RPBE on r²SCAN geometries predicts that a single interstitial Ag atom in a-Ir<sub>45</sub>Ta<sub>55</sub> (initial guess: largest voids, structure relaxed, mean across sites) (remark: not checked against measurements; a learned potential made the glass; other atoms move most in some hops) has a solution energy at the easiest hop's saddle (against bulk Ag) of 3.31 eV.

HSE06 gives Hf on Ga's site next to interstitial O in β-Ga2O3 (C2/m) (charge 0, spin 1/2, on the Ga site with 6 O at a mean 2.00 Å, about C1 symmetry, nucleus: O with 2 Ga at 1.86 to 1.92 Å, 1 Hf at 2.05 Å and 1 O at 2.05 Å, 2.05 Å from the atom with the most spin) (remark: this charge is never the stable one) a principal ¹⁷O hyperfine value (smallest in size) of -5.59 MHz, a principal ¹⁷O hyperfine value (middle in size) of -6.07 MHz, a principal ¹⁷O hyperfine value (largest in size) of -145 MHz and a core-polarization part of the isotropic ¹⁷O hyperfine coupling of 39.6 MHz.

HSE06 on r²SCAN geometries gives Ge_In at the In core of the 30° Shockley partial dislocation in InP (F-43m, cubic) (Burgers vector 1/6⟨112⟩, line along ⟨110⟩, glide plane (111), core structure: glide set, with its core atoms paired along the line, one defect per 16.7 Å of line) (remark: the same calculation in r2SCAN missed its lab check in Si; includes the potential of a charged line, which depends on the cell) a binding energy to the dislocation (positive if they attract, Fermi level 0.83 eV above the valence band) of 0.94 eV and a binding energy to the dislocation (positive if they attract, Fermi level 1.33 eV above the valence band) of 0.94 eV.

G0W0@ωB97X-D3(BJ)//ωB97X-D3(BJ) predicts that gaseous PhEt (name: ethylbenzene) has a binding energy of occupied level 13 (counted from the highest, with levels of like energy grouped) of 19.6 eV.